DFT results

rev-vdW-DF2//r²SCAN+rVV10 predicts that the removal of one surface atom as PdF2(g) on Pd(111) + 22.9 F/nm² (adsorbed on the bare surface) (0.79 nm² supercell) (remark: not checked against measurements; a rebuilt layer, which a real surface needn't reach; an upper bound; its electronic state is in doubt; r2SCAN+rVV10's magnetism here may be an artefact) has a removal energy (at the easiest site found, with any ligands taken from the surface) of 2.50 eV.

rev-vdW-DF2//r²SCAN+rVV10 predicts that the removal of one surface atom as GaF3(g) on GaN (10-10) slab with every top Ga bonded to one F and every top N to one H, after 2.0 N/nm² were exchanged, each N for 3 F (0.99 nm² supercell) (remark: not checked against measurements; a rebuilt layer, which a real surface needn't reach; an upper bound) has a removal energy (at the easiest site found, with any ligands taken from the surface) of 1.63 eV.

HSE06//r²SCAN+rVV10 gives the removal of one surface atom as GeBr4(g) on initially bare rutile GeO2(110), after adsorbing 3.7 HBr per nm² (1.07 nm² cell) (remark: not checked against measurements; an upper bound; sensitive to the slab's thickness) a removal energy (at the easiest site found, with any ligands taken from the surface) of 3.17 eV.

r²SCAN+rVV10 predicts that the removal of one surface atom as Zr(g) on initially clean ZrN(100) after adsorption of 14.3 S atoms per nm² (0.84 nm² supercell) (remark: not checked against measurements; a rebuilt layer, which a real surface needn't reach; an upper bound; its electronic state is in doubt; the slab may be too thin) has a removal energy (at the easiest site found, with any ligands taken from the surface) of 11.43 eV.